Computed values

fcc nickel, (111) surface, 4.0-Å-thick slab
functional: DFT (LDA)
specific surface energy: 2.5 J/m²
observed: Ni (Fm-3m): mean surface energy 1.82 J/m²

Rh₃Si₂ in P3̄m1, (0001) surface, 15.1-Å-thick slab
functional: MACE-MPA-0 (machine-learned potential)
specific surface energy: 1.8 J/m²

RhRu₂ in C2/m, (001) surface, 6.1-Å-thick slab
functional: SevenNet-0 (machine-learned potential)
specific surface energy: 2.3 J/m²

TaWMo in Amm2, (010) surface, 6.8 Å film
functional: DFT (r2SCAN)
specific surface energy: 3.2 J/m²

Li4RhH4 in I4/m, (001) surface, 8.1 Å film
functional: DFT (LDA)
specific surface energy: 0.9 J/m²

GaBP₂ in P3m1, (112̄0) surface, 3.5-Å-thick slab
functional: DFT (LDA)
remark: doubtful: it includes the strain energy of another functional's geometry
specific surface energy: 0.7 J/m²

TaNbP2 in P-6m2, (11-20) surface, 9.9 Å film
functional: DFT (PBE)
remark: doubtful: it includes the strain energy of another functional's geometry
specific surface energy: 2.5 J/m²

hexagonal Pd2Ge in P-62m, (10-10) surface, 17.3 Å film
functional: rev-vdW-DF2
remark: doubtful: it includes the strain energy of another functional's geometry
specific surface energy: 1.5 J/m²

Al₄GaP₃As₂ in Imm2, (100) surface, 5.9-Å-thick slab
functional: PET-MAD-S 1.6 (machine-learned potential)
specific surface energy: 0.9 J/m²

CrNaSe₂ in R3̄m, (112̄0) surface, 7.6-Å-thick slab
functional: SevenNet-0 (machine-learned potential)
specific surface energy: 0.5 J/m²

PdNi in Pmmn, (001) surface, 5.4 Å film
functional: DFT (PBE)
specific surface energy: 1.6 J/m²

WGeSi in C2/m, (001) surface, 12.1 Å film
functional: DFT (PBE)
remark: doubtful: it includes the strain energy of another functional's geometry
specific surface energy: 1.2 J/m²

ZnSiPAs in R3m, (11-20) surface, 9.7 Å film
functional: DFT (PBEsol)
remark: doubtful: it includes the strain energy of another functional's geometry
specific surface energy: 0.5 J/m²

ordered Cd₀.₅Zn₀.₅O in Pmc2₁, (010) surface, 12.0-Å-thick slab
functional: DFT (PBEsol)
specific surface energy: 0.9 J/m²

IrWO₄ in P4̄2₁m, (100) surface, 9.2-Å-thick slab
functional: DFT (PBEsol)
specific surface energy: 1.3 J/m²

MoSi2-type Al₂Fe in I4/mmm, (110) surface, 10.5-Å-thick slab
functional: DFT (PBE)
remark: doubtful: it includes the strain energy of another functional's geometry
specific surface energy: 1.9 J/m²

ordered Zr₀.₂Ti₀.₈N in Immm, (001) surface, 15.1-Å-thick slab
functional: DFT (r2SCAN)
remark: doubtful: it includes the strain energy of another functional's geometry
specific surface energy: 2.9 J/m²

LuCuS2 in P3m1, (11-20) surface, 3.8 Å film
functional: PET-OMAD-S (machine-learned potential)
specific surface energy: 0.6 J/m²

AlIn₂Cu₃O₆ in C2/m, (100) surface, 21.4-Å-thick slab
functional: DFT (LDA)
remark: doubtful: it includes the strain energy of another functional's geometry
specific surface energy: 1.9 J/m²

titanium monosilicide (TiSi) in Cmmm, (010) surface, 12.4-Å-thick slab
functional: DFT (PBEsol)
specific surface energy: 1.4 J/m²

GaAl2As3 in Imm2, (010) surface, 18.1 Å film
functional: DFT (PBEsol)
specific surface energy: 0.8 J/m²

PdPtSi in I4̄m2, (100) surface, 10.1-Å-thick slab
functional: vdW-DF-cx
remark: doubtful: it includes the strain energy of another functional's geometry
specific surface energy: 1.7 J/m²

Cu₂MgO₃ in Pmmn, (100) surface, 6.0-Å-thick slab
functional: DFT (LDA)
remark: doubtful: it includes the strain energy of another functional's geometry
specific surface energy: 1.4 J/m²

ZnCdMgO₃ in P3m1, (112̄0) surface, 9.4-Å-thick slab
functional: DFT (LDA)
remark: doubtful: it includes the strain energy of another functional's geometry
specific surface energy: 1.6 J/m²

FeNiB2 in Pmn21, (010) surface, 15.3 Å film
functional: DFT (PBE)
remark: doubtful: it includes the strain energy of another functional's geometry
specific surface energy: 2.4 J/m²

PbHCl in P63/mmc, (11-20) surface, 3.9 Å film
functional: PET-MAD-S 1.6 (machine-learned potential)
specific surface energy: 0.2 J/m²

NiCoHfSi₂ in P4/nmm, (100) surface, 3.7-Å-thick slab
functional: DFT (r2SCAN)
specific surface energy: 2.3 J/m²

ordered Sc₀.₇₅Al₀.₂₅N in R3̄m, (112̄0) surface, 6.2-Å-thick slab
functional: DFT (r2SCAN)
specific surface energy: 2.6 J/m²

Au₄Cr in I4/m, (110) surface, 9.2-Å-thick slab
functional: PW91
remark: doubtful: it includes the strain energy of another functional's geometry
specific surface energy: 1.0 J/m²

ordered Ta₀.₅Nb₀.₅C in P4/mmm, (110) surface, 8.9-Å-thick slab
functional: vdW-DF-cx
remark: doubtful: it includes the strain energy of another functional's geometry
specific surface energy: 2.0 J/m²

NbMoN2 in P-6m2, (11-20) surface, 5.8 Å film
functional: DFT (r2SCAN)
specific surface energy: 2.4 J/m²

PtCo2Si6 in Immm, (001) surface, 5.8 Å film
functional: PET-OMat-S (machine-learned potential)
specific surface energy: 1.6 J/m²